First-principles data

Q: What does HSE06 ΔSCF on r²SCAN+rVV10 geometries give for a Cl atom (in AlClHO; bonded to Al) of the adsorbed product of the step O-AlCl2* + H2O → O-AlCl(OH)* + HCl (earlier: AlCl3 monomer binds at O-H and loses Cl as HCl) on OH-terminated α-cristobalite SiO2(101) bearing 4.9 single Si–OH groups per square nanometer (adsorbed at an areal density of 0.61/nm²) (remark: not checked against measurements; the product may have lower forms)?
A: The Cl 2p3/2 core-electron binding energy shift (ΔCEBE) relative to Cl bound to Al in an isolated AlCl3 molecule is -1.29 eV.

Task: estimate the r²SCAN+rVV10 result for a free-standing (111) film of 5 cation layers cut from cubic (Fm-3m) ZrO2 (at -3% biaxial strain, bare, held to its symmetry) (remark: not checked against measurements; keeps its phase only while its symmetry is held).
Answer: diagonal component of the surface stress tensor along the 6.97 Å cell edge (tension positive) 5.90 N/m, surface stress τ transverse to the 6.97 Å unit-cell edge (τ > 0 tensile) 5.89 N/m and absolute value of the shear surface stress τxy with x parallel to the 6.97 Å lattice vector 0.01 N/m

Task: estimate the DFT (r2SCAN) result for a Ga atom (bonded to 4 O; 3.43 Å from the defect) at an O vacancy (charge 0; the missing O was bonded to 1 In, 1 Ga and 2 Zn; nearest metals Ga at 1.7 Å, Zn at 1.8 Å, Zn at 2.3 Å, In at 2.4 Å and Zn at 3.2 Å) in amorphous InGaZnO4 (remark: such values missed their lab check; a learned potential made the glass).
Answer: ⁷¹Ga QCC (C_Q) 7.3 MHz and quadrupolar asymmetry parameter ηQ 0.42

Task: estimate the LC-ωPBE-D3(BJ)/SMD//B3LYP-D4 result for the aqueous cleavage of the Si-H bond of Si(SiH3)3-H (a cluster model of silicon) by F⁻ (3 further explicit waters, etchant at 1 mol/L, direct path with no adduct) (remark: this method missed its lab check).
Answer: Δ‡G at 25 °C (greatest increase from the reactants or any preceding local minimum) 137.1 kJ/mol and log10(k_Eyring/s⁻¹) per bond at 25 °C with 1 mol/L etchant -11.2

Q: What does r²SCAN + Landauer transport give for Mo at the Σ9 symmetric tilt GB in fcc Cu with boundary plane (221) and tilt axis [1-10] (on Cu sites, solute coverage 1.3 atoms/nm²) (remark: this method missed its lab check on pure metals' clean boundaries; what a magnetic solute adds depends strongly on the functional; the functionals differ on the solute's moment; may not be converged)?
A: The increase in resistance-area product over the clean boundary is 0.273 fΩ m², the ASR (area-specific resistance) is 0.522 fΩ m², the electron reflection coefficient R (mean) is 37.3 % and the area-normalized Landauer conductance is 0.7143 ×10¹⁵ S/m².

Q: What does HSE06 on r²SCAN geometries give for an O atom (bonded to 2 In, 1 Ga and 1 Zn; 3.27 Å from the defect) at an O vacancy holding two H (charge +2; as one H on metal and a hydroxyl; the missing O was bonded to 1 In, 1 Ga and 2 Zn; nearest metals In at 1.8 Å, Zn at 2.0 Å, Zn at 2.2 Å, Ga at 2.4 Å and Zn at 3.6 Å) in amorphous In-Ga-Zn oxide (In:Ga:Zn = 2:1:1) (remark: such values missed their lab check; a learned potential made the glass)?
A: The oxygen-17 quadrupolar coupling C_Q is -3.27 MHz.

Q: What does r²SCAN+rVV10//rev-vdW-DF2 give for scission of surface-bound CH3C(C)CHC(C)CH3 into surface-bound CH3C(C)CH and CH3CC on Ru(0001) predosed with O to 9.8 atoms/nm² (surface cell area 1.02 nm²) (remark: not checked against measurements)?
A: The ΔE_rxn (species adsorbed separately) is 0.98 eV.

Task: estimate the r²SCAN ΔSCF on r²SCAN+rVV10 geometries result for a surface Al atom (bonded to 6 Ru and 4 Al, and to Al of the adsorbate; 0.1 Å below the adsorbate-free surface's top heavy atom) beside intact adsorbed AlEt3 on clean RuAl(110) (adsorbed at an areal density of 1.00/nm²) (remark: its lab check passed, but had no case like this; its calibration, in a metal, may not carry over).
Answer: Al 2p3/2 core-level binding energy (CLBE, Fermi-level reference, aligned to one measured peak) 71.73 eV

Q: What does r²SCAN+rVV10//rev-vdW-DF2 give for CH3CH(CH2)CH3 adsorbed on the Al-terminated θ-CuAl2(001) surface (remark: the same calculation in rev-vdW-DF2 missed its lab check)?
A: The formation energy ΔEf with respect to gaseous CH4 and H2 is 2.29 eV.

Q: What does transition-state theory on rev-vdW-DF2//r²SCAN+rVV10 give for tetrakis(ethylmethylamido)hafnium adsorbed on a full inhibitor layer of butylphosphonic acid (bound by BuPO3H2 + OH* → PC4H10O3* + H2O; 3.3 per nm²), less one molecule per cell, on amorphous HfO2 surface bearing 6.7 OH groups per nm² (1.19 nm² supercell, gas pressure 10 Pa) (remark: not checked against measurements; one patch of a glass that a learned potential made; with estimated vibrations)?
A: The log₁₀ of the equilibrium fractional surface coverage of the undissociated molecule at 250 °C, reactions excluded is -5.3.

Q: What does HSE06-D3(BJ)//r²SCAN+rVV10 give for the reaction InCl3(g) → InCl2* + Cl* (dissociative adsorption) at the two atoms of one dimer (bare Si and bare Si) on silicon (001)-2x1 passivated with hydrogen except at the sites involved (2.36 nm² supercell) (remark: not checked against measurements)?
A: The reaction energy relative to the separated reactants is -3.26 eV.

Q: What does DFT (r2SCAN) give for LiPt2 (No. 227) (r2SCAN-relaxed structure)?
A: The ballistic-limit conductance per cross-sectional area, current crossing the (001) plane is 0.599 ×10¹⁵ S/m², the ballistic-limit conductance per cross-sectional area, current crossing the (110) plane is 0.598 ×10¹⁵ S/m² and the ballistic-limit conductance per cross-sectional area, current crossing the (111) plane is 0.551 ×10¹⁵ S/m².